Computed values

Compound	Case	Theory	Remark	Isotropic hyperfine parameter a for ²⁷Al [MHz]	b(²⁷Al) = (A∥ − A_iso)/2 [MHz]
wurtzite AlN	Be replacing Al adjacent to a N vacancy (BeAl–VN), charge +1, spin 1/2, about Cs symmetry, nucleus: Al with 3 N at 1.84 to 1.85 Å, with the most spin, mean of 2 alike	PBEsol on HSE06 geometries	the isotropic part lacks core polarization	102	15.2
alpha-Al2O3	N replacing O adjacent to Zr replacing Al (NO–ZrAl), charge +1, spin 1/2, about C1 symmetry, nucleus: Al with 5 O at 1.86 to 2.00 Å and 1 N at 1.91 Å, 1.91 Å from the atom with the most spin	HSE06	the isotropic part lacks core polarization	-20.5	1.23